Simulation summary

r2SCAN+rVV10 run on MgHg4Te5 (space group I-4m2) finished: average Bader volume per Mg atom = 7.7 Å^3, average Bader volume per Hg atom = 29.9 Å^3, average Bader volume per Te atom = 43.4 Å^3
HSE run on MgSb2Se4 (space group C2/m, monoclinic) finished: calculated smallest direct gap = 1.55 eV, calculated Eg^SOC = 1.21 eV, calculated minimum direct band gap with spin-orbit coupling = 1.48 eV
r²SCAN run on Nb5VMo4 (space group P4/mmm, tetragonal) finished: Nb 4d partial density of states at the Fermi level per eV per Nb atom = 0.56, V 3d partial density of states at the Fermi level per eV per V atom = 1.19, Mo 4d partial density of states at the Fermi level per eV per Mo atom = 0.60
r²SCAN run on UNi2Al3 (space group P6/mmm) finished: mean Bader effective charge QB of U = 1.37 e, mean Bader effective charge QB of Ni = -2.14 e, mean Bader effective charge QB of Al = 0.97 e